First-principles data

HSE06 gives a B-on-Si substitution complexed with a N vacancy in beta-Si₃N₄ (charge +1, spin 1/2, on the N site with 3 Si at a mean 1.73 Å, about Cs symmetry, nucleus: N with 3 Si at 1.69 to 1.75 Å, 1.69 Å from the atom with the most spin) (remark: this charge is never the stable one) a ¹⁴N HFC principal value Aii (lowest in magnitude) of 17.6 MHz, a ¹⁴N principal hyperfine coupling constant (middle by magnitude) of 17.8 MHz, a largest-magnitude principal value of the ¹⁴N hyperfine tensor of 30.1 MHz and a core spin-polarisation contribution to the ¹⁴N Fermi contact term of -3.73 MHz. rev-vdW-DF2 gives the surface reaction NH_ad → H_ad + N_ad on the Al termination of γ-TiAl(110) (remark: not checked against measurements) a reaction energy with each species adsorbed separately of -0.74 eV. rev-vdW-DF2//r²SCAN+rVV10 gives the reaction Zr* + F* + H(Me2amd)(g) → Zr(Me2amd)* + HF(g) (Me2amd = N,N'-dimethylacetamidinate) at a top Zr atom (originally bonded to already come out onto the surface, 6.4 Å from its site, and has 6 F) on fluorinated monoclinic ZrO2(-111), with 18.0 F per nm² (in a rebuilt form of the surface, 1.33 nm² cell) (remark: not checked against measurements; includes a rearrangement of the surface; the surface has many rebuilt forms, and lower ones may exist; the surface is metastable, as it has a lower form) a reaction energy of the ligand uptake step of -0.04 eV. harmonic transition-state theory on optB88-vdW//rev-vdW-DF2 gives the reaction SiN* → N* + Si* on Ru/Si-terminated CsCl-type RuSi(110) (remark: the same calculation in rev-vdW-DF2 missed its lab check on barriers; the saddle has no imaginary mode on a rigid slab) a log10 kf(200 °C) in s⁻¹ of 0.2, a log10 kf(300 °C) in s⁻¹ of 2.4, a log10 kf(400 °C) in s⁻¹ of 3.9 and a log10 of the reverse rate constant in s⁻¹ at 300 °C, per site at unit coverages of 8.7.